DFT results

beta-InSe (P6<sub>3</sub>/mmc, No. 194), In<sub>Se</sub>
functional: the study of a defect in DD-RSH-CAM (with r2SCAN+rVV10's lattice and size correction)
E<sub>C</sub> − E<sub>D</sub> (DD-RSH-CAM): 0.45 eV
defect acceptor ionization energy E<sub>A</sub> − E<sub>V</sub> from DD-RSH-CAM: 1.44 eV
DD-RSH-CAM energy separation between the deepest defect level and the nearer of the VBM and CBM: 0.45 eV

tetragonal Ag<sub>3</sub>Ga<sub>2</sub>InSe<sub>6</sub> (I-4, No. 82), Mg<sub>i</sub>
functional: the study of a defect in DD-RSH-CAM (with r2SCAN+rVV10's lattice and size correction)
E<sub>C</sub> − E<sub>D</sub> (DD-RSH-CAM): 0.14 eV
DD-RSH-CAM energy separation between the deepest defect level and the nearer of the VBM and CBM: 0.14 eV